Simulation summary

We ran PBEsol+SOC on tetragonal GdNbO₄ (gadolinium orthoniobate) [I4₁/amd, no. 141] (constrained to the GdVO₄ lattice) and found that its magnetic moment is 1.16 μB per atom. We ran r2SCAN on triclinic AgZn₃InS₅ [P1, no. 1] (external pressure of 1 GPa) and found that its computed bandgap energy is 1.78 eV. We ran r2SCAN+rVV10 on Mg2ZnCu2O5 [Imm2] and found that its V/N is 11.5 Å³ per atom. We ran PBEsol on stannite-type Cu₂ZnSiTe₄ and found that its computed bandgap energy is 0.20 eV. In the lab, it shows a band gap of 1.47 eV (tetragonal). When orthorhombic B₃NP₂ [Imm2, no. 44] (ε_[010] = -3%, uniaxial) is calculated with PET-MAD-S 1.6 (machine-learned potential), the V/N is 9.4 Å³ per atom. We ran HISS on tetragonal MgCu₂GeTe₄ [I4̄2m, no. 121] and found that its CBM effective mass is 0.31 m_e. We ran PBEsol+SOC on tetragonal TaNb₂Rh₃ [P4/mmm, no. 123] and found that its electronic density of states near the Fermi level (within about 0.2 eV) is 0.799 states/eV per atom. We ran PBEsol on tetragonal Ga₂SiTe [I4̄2d, no. 122] (remark: without LO-TO splitting) and found that its highest-frequency Γ mode without LO–TO splitting is 406 cm-1. When orthorhombic La₄P₃Sb [Cmmm, no. 65] is calculated with PBEsol, the Debye temperature Θ_D from the average sound velocity is 292.1 K. When tetragonal HfAlC₂ [P4/mmm, no. 123] is calculated with PET-MAD-S 1.6 (machine-learned potential), the Voigt–Reuss–Hill shear modulus is 139.4 GPa, the Young's modulus E in the Hill approximation is 350.2 GPa, the elastic constant C11 is 408.2 GPa, the elastic constant C12 is 188.1 GPa, the elastic constant C13 is 132.2 GPa and the elastic constant C33 is 435.5 GPa. When rhombohedral CaPdBi₂O₆ [R3, no. 146] is calculated with PBEsol, the unit cell dimension a is 5.763 Å, the unit cell dimension c is 14.43 Å, the D_calc is 7.929 g/cm³ and the average nearest-neighbor distance is 2.093 Å. We ran r2SCAN+SOC on trigonal TiNb₂WN₄ [P3m1, no. 156] and found that its electronic density of states near the Fermi level (within about 0.2 eV) is 0.279 states/eV per atom. We ran r2SCAN on SnSbSe [Pmn21] and found that its D_calc is 5.690 g/cm³, its average nearest-neighbor distance is 2.703 Å, its unit cell dimension a is 4.549 Å, its b is 5.782 Å, its unit cell dimension c is 7.088 Å and its Sn-site bond length averaged over the 6 nearest neighbours is 3.011 Å. We ran HSE06 on La3Pb2Ga [P-3m1] (remark: doubtful: the cell is unstable against strain in DFT) and found that its elastic constant C11 is 49.62 GPa, its elastic constant C12 is 54.77 GPa, its elastic constant C13 is 53.06 GPa, its elastic constant C33 is 40.19 GPa and its elastic constant C44 is -13.51 GPa. We ran PBEsol on orthorhombic SrPb₂F₆ [Immm, no. 71] and found that its V/N is 16.7 Å³ per atom. We ran LDA on orthorhombic Ba₂Au [Cmce, no. 64] and found that its ΔE_f is -0.47 eV atom⁻¹.